monoclinic CoZr2Si2 (No. 12) / r²SCAN / G-modulus 106 GPa / Young's modulus E 261 GPa